First-principles data

A substitutional chlorine impurity (Cl$_\text{Si}$) in c-Si (charge +2, spin 1/2, about C2v symmetry, nucleus: Si with 4 Si at 2.35 to 2.36 Å, 5.68 Å from the atom with the most spin, mean of 2 alike) was studied in hybrid DFT (HSE06) (remark: the isotropic part lacks core polarization), where its isotropic hyperfine constant a(²⁹Si) equals -12.0 MHz and its silicon-29 dipolar hyperfine coupling constant (A∥ − A$_{iso}$)/2 equals -0.60 MHz.